{"compound": "Pd", "space_group": "Fm-3m", "system": "(001) surface, 11.6 Å film", "method": "PBEsol", "mean distance to the closest neighbouring atom [Å]": 2.729, "slab thickness between the outermost nuclei [Å]": 9.626, "minimum interatomic distance [Å]": 2.724}
{"compound": "Ru (ruthenium metal)", "system": "(0001)-oriented surface, 12.9 Å film", "method": "PBE", "mean distance to the closest neighbouring atom [Å]": 2.615, "slab thickness between the outermost nuclei [Å]": 10.60, "minimum interatomic distance [Å]": 2.593}
{"compound": "Y3Ag2", "system": "(100) film, about 8 Å thick, with Li for the outermost Ag", "method": "PBE", "mean distance to the closest neighbouring atom [Å]": 3.041, "thickness excluding van der Waals radii [Å]": 6.931, "substituent–host NN distance in the slab [Å]": 3.241}
{"compound": "ordered Hg0.5Zn0.5Se(11-20) slab", "space_group": "P3m1, no. 156", "system": "8.5 Å film", "method": "PBE", "mean distance to the closest neighbouring atom [Å]": 2.492, "slab thickness between the outermost nuclei [Å]": 7.035, "minimum interatomic distance [Å]": 2.413}
{"compound": "Bi2Mg2Sr(11-20) slab", "space_group": "P-3m1, no. 164", "system": "4.8 Å film", "method": "PBE", "mean distance to the closest neighbouring atom [Å]": 2.998, "slab thickness between the outermost nuclei [Å]": 2.875, "minimum interatomic distance [Å]": 2.903}
{"compound": "ordered Mg0.5Zn0.5O(010) slab", "space_group": "C2/m, no. 12", "system": "7.5 Å film", "method": "PBEsol", "mean distance to the closest neighbouring atom [Å]": 2.034, "slab thickness between the outermost nuclei [Å]": 5.979, "minimum interatomic distance [Å]": 1.972}
{"compound": "SrB6 (strontium boride)", "space_group": "Pm-3m, no. 221", "system": "(110)-oriented surface, 11.8 Å film", "method": "PBEsol", "mean distance to the closest neighbouring atom [Å]": 1.872, "slab thickness between the outermost nuclei [Å]": 10.55, "minimum interatomic distance [Å]": 1.631}
{"compound": "In (indium metal)", "system": "(001)-oriented film, about 13 Å thick, with W for the outermost In", "method": "PBE", "mean distance to the closest neighbouring atom [Å]": 2.791, "thickness excluding van der Waals radii [Å]": 9.986, "substituent–host NN distance in the slab [Å]": 2.695}
{"compound": "NaCl-type scandium monoantimonide(001) slab", "system": "14.7 Å film", "method": "PBE", "mean distance to the closest neighbouring atom [Å]": 2.899, "slab thickness between the outermost nuclei [Å]": 12.03, "minimum interatomic distance [Å]": 2.838}
{"compound": "Mg3ZnS4", "space_group": "P-6m2", "system": "(11-20) surface, 4.2 Å film", "method": "PBEsol", "mean distance to the closest neighbouring atom [Å]": 2.369, "slab thickness between the outermost nuclei [Å]": 2.484, "minimum interatomic distance [Å]": 2.261}
{"compound": "WC-type niobium mononitride(11-20) slab", "system": "5.9 Å film", "method": "PBEsol", "mean distance to the closest neighbouring atom [Å]": 2.103, "slab thickness between the outermost nuclei [Å]": 4.198, "minimum interatomic distance [Å]": 2.045}
{"compound": "TiHf2S6", "space_group": "C2/m, no. 12", "system": "2D form, 2 layers", "method": "PBE+D3(BJ)", "mean distance to the closest neighbouring atom [Å]": 2.473, "thickness excluding van der Waals radii [Å]": 8.706, "mean interlayer spacing ⟨d⟩ [Å]": 5.721}
{"compound": "ordered CdS0.5Se0.5(100) slab", "space_group": "Pmn2_1, no. 31", "system": "8.3 Å film", "method": "LDA", "mean distance to the closest neighbouring atom [Å]": 2.479, "slab thickness between the outermost nuclei [Å]": 6.848, "minimum interatomic distance [Å]": 2.425}
{"compound": "rock-salt NaCl", "space_group": "Fm-3m", "system": "(110) surface, 9.9 Å film", "method": "PBEsol", "mean distance to the closest neighbouring atom [Å]": 2.739, "slab thickness between the outermost nuclei [Å]": 7.927, "minimum interatomic distance [Å]": 2.693}
{"compound": "Al4CuPt(100) slab", "space_group": "I422, no. 97", "system": "9.2 Å film", "method": "PBE", "mean distance to the closest neighbouring atom [Å]": 2.517, "slab thickness between the outermost nuclei [Å]": 7.636, "minimum interatomic distance [Å]": 2.479}
{"compound": "VGaC2(11-20) slab", "space_group": "P3m1, no. 156", "system": "6.7 Å film", "method": "PBEsol", "mean distance to the closest neighbouring atom [Å]": 1.880, "slab thickness between the outermost nuclei [Å]": 6.464, "minimum interatomic distance [Å]": 1.364}
{"compound": "RhCo(110) slab", "space_group": "P4/mmm, no. 123", "system": "7.5 Å film", "method": "PBE", "mean distance to the closest neighbouring atom [Å]": 2.462, "slab thickness between the outermost nuclei [Å]": 5.665, "minimum interatomic distance [Å]": 2.355}
{"compound": "Ga2CaC2(110) slab", "space_group": "P2/m, no. 10", "system": "5.1 Å film", "method": "PBE", "mean distance to the closest neighbouring atom [Å]": 2.091, "slab thickness between the outermost nuclei [Å]": 2.724, "minimum interatomic distance [Å]": 1.922}
{"compound": "ordered GaP0.6As0.4(100) slab", "space_group": "I-4m2, no. 119", "system": "4.0 Å film", "method": "PBE", "mean distance to the closest neighbouring atom [Å]": 2.337, "slab thickness between the outermost nuclei [Å]": 6.397, "minimum interatomic distance [Å]": 2.301}
{"compound": "ZnSnN2", "space_group": "R3m", "system": "(11-20) surface, 3.4 Å film", "method": "PBE", "mean distance to the closest neighbouring atom [Å]": 1.943, "slab thickness between the outermost nuclei [Å]": 1.878, "minimum interatomic distance [Å]": 1.920}
{"compound": "NiCoHfSi2(100) slab", "space_group": "I-4m2, no. 119", "system": "5.5 Å film", "method": "r2SCAN", "remark": "doubtful: the cell's symmetry or starting geometry may have kept it from a lower structure", "mean distance to the closest neighbouring atom [Å]": 2.313, "slab thickness between the outermost nuclei [Å]": 4.146, "minimum interatomic distance [Å]": 2.169}
{"compound": "IrO2", "space_group": "P42/mnm", "system": "(001) surface, 6.4 Å film", "method": "PBE", "mean distance to the closest neighbouring atom [Å]": 1.915, "slab thickness between the outermost nuclei [Å]": 4.834, "minimum interatomic distance [Å]": 1.891}
{"compound": "ordered PtGe0.5Si0.5(001) slab", "space_group": "P2_1/c, no. 14", "system": "11.0 Å film", "method": "PBEsol", "mean distance to the closest neighbouring atom [Å]": 2.410, "slab thickness between the outermost nuclei [Å]": 9.451, "minimum interatomic distance [Å]": 2.334}
{"compound": "TiSi2 (titanium disilicide)", "system": "(001)-oriented film, about 8 Å thick, with Ta for the outermost Ti", "method": "LDA", "mean distance to the closest neighbouring atom [Å]": 2.533, "thickness excluding van der Waals radii [Å]": 6.545, "substituent–host NN distance in the slab [Å]": 2.516}
{"compound": "ordered Sc0.8Al0.2N(100) slab", "space_group": "C2/m, no. 12", "system": "9.1 Å film", "method": "PBE", "mean distance to the closest neighbouring atom [Å]": 2.048, "slab thickness between the outermost nuclei [Å]": 7.742, "minimum interatomic distance [Å]": 1.886}
{"compound": "Sm2O2Te(101) slab", "space_group": "I4/mmm, no. 139", "system": "3.8 Å film", "method": "PBEsol", "mean distance to the closest neighbouring atom [Å]": 2.354, "slab thickness between the outermost nuclei [Å]": 2.039, "minimum interatomic distance [Å]": 2.167}
{"compound": "CdI2-type ferrous iodide", "system": "2D form, 4 layers", "method": "rev-vdW-DF2", "remark": "not the ground state", "mean distance to the closest neighbouring atom [Å]": 2.803, "thickness excluding van der Waals radii [Å]": 23.42, "mean interlayer spacing ⟨d⟩ [Å]": 6.724}
{"compound": "WPt", "space_group": "P4/mmm", "system": "(110) surface, 11.6 Å film", "method": "PBE", "mean distance to the closest neighbouring atom [Å]": 2.662, "slab thickness between the outermost nuclei [Å]": 9.604, "minimum interatomic distance [Å]": 2.590}
{"compound": "NbSe2 (niobium(IV) selenide)", "space_group": "P6_3/mmc, no. 194", "system": "2D form, 3 layers", "method": "PBE+D3(BJ)", "mean distance to the closest neighbouring atom [Å]": 2.591, "thickness excluding van der Waals radii [Å]": 15.60, "mean interlayer spacing ⟨d⟩ [Å]": 6.111}
{"compound": "Ga2In3AsSb4(11-20) slab", "space_group": "R3m, no. 160", "system": "6.8 Å film", "method": "PBE", "mean distance to the closest neighbouring atom [Å]": 2.699, "slab thickness between the outermost nuclei [Å]": 5.310, "minimum interatomic distance [Å]": 2.453}
{"compound": "Ta2AsP", "space_group": "Imm2", "system": "(010) surface, 8.4 Å film", "method": "LDA", "mean distance to the closest neighbouring atom [Å]": 2.493, "slab thickness between the outermost nuclei [Å]": 6.975, "minimum interatomic distance [Å]": 2.427}
{"compound": "GeSiP2", "space_group": "Cm", "system": "(010) surface, 5.2 Å film", "method": "PBEsol", "mean distance to the closest neighbouring atom [Å]": 2.315, "slab thickness between the outermost nuclei [Å]": 3.422, "minimum interatomic distance [Å]": 2.267}